First-principles data

Crystal; Space group; System; Theory; Remark; ΔE_sub [eV]
PtPdSi2; Pmc2_1; As substitutional on Si (next to 4 Pd, 2 Pt and 2 Si), substituted fraction x = 1/16; DFT-LDA; -; 0.99
SnGeBr2I2; P2/m; Ga substitutional on Sn, substituted fraction x = 1/4; PET-MAD-S 1.6 (machine-learned potential); doubtful: it includes the strain energy of another functional's geometry; 0.61
In2Ga2Se3Te; P3m1; Bi substituting for Te, 1 in 4; PBE+D3(BJ); -; 0.95
dimagnesium silicate; P-3m1; F substitutional on O (site 1 of 2), substituted fraction x = 1/24; SevenNet-l3i5 (machine-learned potential); -; 2.42
rock-salt titanium(III) nitride; Fm-3m; S substitutional on N, substituted fraction x = 1/16; r²SCAN; doubtful; 3.02
Si4CGe3; Amm2; As substitutional on Ge (site 2 of 2), substituted fraction x = 1/12; AM05; doubtful: it includes the strain energy of another functional's geometry; -0.29
CdZnSSe; P3m1; I substitutional on S, substituted fraction x = 1/9; r²SCAN; -; 1.48
rutile magnesium difluoride; -; Ag substitutional on Mg, -2.4% (001) epitaxial strain, dopant fraction 1/8; PET-OMat-S (machine-learned potential); -; 7.84